At the LAK on r2SCAN geometries level, an In atom (bonded to 6 O at 2.05 to 2.54 Å) in In-Ga-O in the amorphous phase (In:Ga at. ratio 2:1) (undefected host, quenched structure no. 3) (remark: such values missed their lab check, which had only other elements; a learned potential made the glass) shows a ¹¹⁵In quadrupole coupling C_Q (eQV_zz/h) of -231 MHz.
At the r²SCAN level, an In atom (bonded to 6 O; to 5 O without the defect; 3.62 Å from the defect) at an O vacancy (charge +2; the missing O was bonded to 2 In and 2 Zn; nearest metals Zn at 2.0 Å, In at 2.2 Å, Zn at 2.3 Å, In at 2.4 Å and In at 3.6 Å) in In-Zn-O in the amorphous phase (In:Zn at. ratio 2:1) (remark: such values missed their lab check, which had only other elements; a learned potential made the glass; includes a lasting rearrangement of the glass) shows a ¹¹⁵In quadrupole coupling C_Q (eQV_zz/h) of 195 MHz and a quadrupolar asymmetry of 0.68.
According to LAK on r2SCAN geometries, an In atom (bonded to 5 O; to 6 O without the defect; 2.07 Å from the defect) at an O vacancy (charge 0; the missing O was bonded to 3 In; nearest metals In at 1.7 Å, In at 1.8 Å, In at 2.1 Å, In at 3.5 Å and In at 3.8 Å) in amorphous In-Zn oxide (In:Zn = 5:1) (remark: such values missed their lab check, which had only other elements; a learned potential made the glass; it may ionize in a larger cell) has a ¹¹⁵In quadrupole coupling C_Q (eQV_zz/h) of 200 MHz.
At the LAK on r2SCAN geometries level, an In atom (bonded to 6 O; 2.57 Å from the defect) at interstitial H (charge +1; as a hydroxyl; nearest metals Zn at 2.4 Å, In at 2.6 Å, Zn at 2.8 Å, Ga at 3.2 Å and Ga at 3.4 Å) in amorphous In-Ga-Zn-O (In:Ga:Zn = 3:2:1) (remark: such values missed their lab check, which had only other elements; a learned potential made the glass) shows a ¹¹⁵In quadrupole coupling C_Q (eQV_zz/h) of 119 MHz.